Computed values

LDA on r²SCAN+rVV10 geometries run on the 180° domain wall on (010) in polar orthorhombic (Pca21) ZrO2, with the tetragonal pattern kept and the polar layers shifted by half a cell, strained across the polar axis by -3% along a and 0% along b (remark: not checked against measurements) finished: wall energy = 156.1 mJ/m², barrier for the whole wall to move one step (with oxygen staying in its cation tetrahedron) = 9.8 mJ/m²
HSE06 on r²SCAN+rVV10 geometries run on 180° domain wall on the (010) plane of Pca2_1 HfO2, -1% biaxial strain across the polar axis, wall with polar layers in register and the tetragonal pattern reversed (locally Pbca) (remark: not checked against measurements) finished: wall energy = -39.2 mJ/m², barrier for the whole wall to move one step (with oxygen staying in its cation tetrahedron) = 499.8 mJ/m²